crystal	space group	case	theory	longest Ru–X distance (X = first-shell neighbor) [Å]	strain perpendicular to the (010) plane [%]
La2LiO6Ru	P21/c	(010) in-plane biaxial strain of -2.25%	PBE	1.983	3.130